DFT results

When a C atom (bonded to 3 H and N; one of 8 alike) of intact adsorbed Zr(NMe2)4 on amorphous SiO₂ bearing 4.1 OH groups per square nanometer (at a coverage of 0.69/nm²) is calculated with r2SCAN ΔSCF on r2SCAN+rVV10 geometries (remark: not checked against measurements; one small patch, and a learned potential made the glass; the surface is metastable, as it has a lower form; at best metastable, as a reacted form is lower), the C 1s core-level binding-energy shift relative to C bonded to 3 H and N in gaseous Zr(NMe2)4, averaged over 8 such atoms is -0.17 eV, the initial-state part of the C 1s shift (relative to C bonded to 3 H and N in gaseous Zr(NMe2)4, a mean over 8 such atoms) is 0.53 eV and the ΔEFS(C 1s) relative to C bonded to 3 H and N in gaseous Zr(NMe2)4, averaged over 8 such atoms is -0.70 eV.
We ran HSE06 ΔSCF on r2SCAN+rVV10 geometries on a C atom (in C4H10Ga; bonded to 3 H and C; 2.0 Å above the adsorbate-free surface's top heavy atom) of the adsorbed product of the step O-H* + GaEt3 → O-GaEt2* + C2H6 on hydroxylated monoclinic HfO₂(1̄11) surface (2.3 terminal OH/nm², 2.3 bridging OH/nm²) (at a coverage of 0.76/nm²) (remark: not checked against measurements; the product may have lower forms) and found that its C 1s core-level shift (CLS) referenced to the C atom with 3 H and one C as neighbors in an isolated GaEt3 molecule is -0.78 eV.